crystal; symmetry; case; method; remark; E_f [eV/atom]
Hf₂TaS₅Te; Cm, monoclinic; isolated sheet, layer count 1; r2SCAN+D3(BJ)+SOC; doubtful: it includes the strain energy of another functional's geometry; -1.41